Calculated properties

compound; case; functional; remark; result
bare TiN(100) surface; "surface Ti atom (bonded to 5 N, and to C of the adsorbate; level with the adsorbate-free surface's top heavy atom) beside intact adsorbed CO, coverage 0.86 per nm²"; RPBE ΔSCF on r²SCAN+rVV10 geometries; "its lab check passed, but had no case like this; its calibration, in a metal, may not carry over"; Fermi-referenced Ti 2p3/2 XPS binding energy calibrated to a single measured peak 454.61 eV
clean (001) face of TiSi2 in the C54 structure; "surface Ti atom (bonded to H and 8 Si, and to Si of the adsorbate; level with the adsorbate-free surface's top heavy atom) beside reacted SiH2Cl2 (split into SiH2 (on Si and Ti) and 2 × Cl (on Ti)), coverage 0.64 per nm²"; PBEsol ΔSCF on r²SCAN+rVV10 geometries; "its lab check passed, but had no case like this; the thin slab distorts; the surface is metastable, as it has a lower form; its calibration, in a metal, may not carry over; other products may be lower"; Fermi-referenced Ti 2p3/2 XPS binding energy calibrated to a single measured peak 453.79 eV
monoclinic HfO2(010) between TiN(001) electrodes with 3.7 more O per nm²; "Ti atom (bonded to 5 N at 2.06 to 2.13 Å; 2.2 Å from the defect's centre; 2.1 Å into the electrode from the electrode's outer plane) at an N vacancy (4.2 Å into the electrode from the electrode's outer plane) in a stack"; PBEsol ΔSCF on r²SCAN geometries; "atoms' shifts narrowly missed their lab check; one small model of the interface"; "XPS binding energy of Ti 2p3/2 with respect to the Fermi level, calibrated to a single experimental line 455.24 eV; Ti 2p binding energy shift with respect to the average peak position within the electrode without the defect -0.19 eV; initial-state (IS) core-level shift ΔEIS of Ti 2p, with the mean binding energy inside the electrode of the defect-free system taken as zero -0.22 eV; total minus initial-state Ti 2p core-level shift, both measured from the mean line inside the electrode in the defect-free model 0.03 eV"
orthorhombic Hf0.5Zr0.5O2 between TiN(111) electrodes with 5.6 more O per nm²; "Ti atom (bonded to 1 H at 1.74 Å and 5 N at 2.14 to 2.20 Å; bonded to the added H; 2.3 Å into the electrode from the electrode's outer plane that the polarization points towards) at interstitial H (2.6 Å into the electrode from the electrode's outer plane that the polarization points towards) in a stack"; LAK ΔSCF on r²SCAN geometries; "atoms' shifts narrowly missed their lab check; one small model of the interface; the oxide has a head-to-head domain wall"; "XPS binding energy of Ti 2p3/2 with respect to the Fermi level, calibrated to a single experimental line 454.91 eV; Ti 2p binding energy shift with respect to the average peak position within the electrode without the defect -0.11 eV"
bare RuAl(110) surface; "Ti atom (in Br3Ti; bonded to 3 Br, and to Ru and 2 Al of the surface) of reacted TiBr4 (split into Br3Ti (on Al and Ru) and Br (on Ru)), coverage 1.00 per nm²"; RPBE ΔSCF on r²SCAN+rVV10 geometries; "its lab check passed, but had no case like this; its calibration, in a metal, may not carry over; other products may be lower; less sure for a transition metal in a compound"; Fermi-referenced Ti 2p3/2 XPS binding energy calibrated to a single measured peak 454.51 eV
Ru(0001), with a quarter layer of O in hcp hollows (2×2); "Ti atom (in C6H18N3Ti; bonded to 3 N, and to 2 O of the surface) of the adsorbed product of the step Ti(NMe2)4 → Ti(NMe2)3* + NMe2*, coverage 0.99 per nm²"; r²SCAN ΔSCF on r²SCAN+rVV10 geometries; "its lab check passed, but had no case like this; its calibration, in a metal, may not carry over; the product may have lower forms; less sure for a transition metal in a compound"; Fermi-referenced Ti 2p3/2 XPS binding energy calibrated to a single measured peak 455.39 eV
bare Rh(111); Ti atom (bonded to 4 Cl, and to Rh of the surface) of intact adsorbed TiCl4, coverage 1.01 per nm²; PBEsol ΔSCF on r²SCAN+rVV10 geometries; "its lab check passed, but had no case like this; its calibration, in a metal, may not carry over; less sure for a transition metal in a compound"; Fermi-referenced Ti 2p3/2 XPS binding energy calibrated to a single measured peak 454.79 eV
bare TiC(100) surface; "surface Ti atom (bonded to 5 C; 0.1 Å below the surface's top heavy atom; one of 13 alike)"; RPBE ΔSCF on r²SCAN+rVV10 geometries; "its lab check passed, but had no case like this; its calibration, in a metal, may not carry over"; Fermi-referenced Ti 2p3/2 XPS binding energy calibrated to a single measured peak 454.14 eV
Al2O3 (amorphous, 7.2 surface OH per nm²); Ti atom (bonded to 4 O, and to O of the surface) of intact adsorbed Ti(OMe)4, coverage 0.90 per nm²; HSE06 ΔSCF on r²SCAN+rVV10 geometries; "its lab check passed, but had no case like this; one small patch, and a learned potential made the glass; the surface is metastable, as it has a lower form; its calibration, in a metal, may not carry over; less sure, as electrons probably drifted into a level that the hole pulls down; less sure for a transition metal in a compound"; Ti 2p3/2 binding energy (referenced to the vacuum level of the adsorbate-free surface, calibrated to one measured line) 463.24 eV
monoclinic ZrO2(010) between TiN(001) electrodes with 5.5 more O per nm²; "Ti atom (bonded to 1 O at 2.05 Å and 5 N at 2.08 to 2.15 Å; bonded to the added O; 4.2 Å into the electrode from the electrode's outer plane) at interstitial O (2.4 Å into the electrode from the electrode's outer plane) in a stack"; r²SCAN ΔSCF; "atoms' shifts narrowly missed their lab check; one small model of the interface; includes a wider rearrangement of the stack; atoms move off their sites"; "XPS binding energy of Ti 2p3/2 with respect to the Fermi level, calibrated to a single experimental line 455.14 eV; Ti 2p binding energy shift with respect to the average peak position within the electrode without the defect 0.09 eV"
bare (110)-oriented molybdenum surface; "Ti atom (in C6H18N3Ti; bonded to 3 N, and to 2 Mo of the surface) of the adsorbed product of the step Ti(NMe2)4 → Ti(NMe2)3* + NMe2*, coverage 0.89 per nm²"; RPBE ΔSCF on r²SCAN+rVV10 geometries; "its lab check passed, but had no case like this; its calibration, in a metal, may not carry over; the product may have lower forms; less sure for a transition metal in a compound"; Fermi-referenced Ti 2p3/2 XPS binding energy calibrated to a single measured peak 454.39 eV
hydroxylated anatase TiO2(001) at a terminal OH coverage of 4.7 nm⁻²; "surface Ti atom (bonded to 6 O; 1.5 Å below the adsorbate-free surface's top heavy atom) beside the adsorbed product of the step O-H* + MoO2Cl2 → O-MoO2Cl* + HCl, coverage 0.78 per nm²"; PBEsol ΔSCF on r²SCAN+rVV10 geometries; "its lab check passed, but had no case like this; the real surface's full reconstruction is left out; its calibration, in a metal, may not carry over; the product may have lower forms; less sure for a transition metal in a compound"; Ti 2p3/2 binding energy (referenced to the vacuum level of the adsorbate-free surface, calibrated to one measured line) 462.99 eV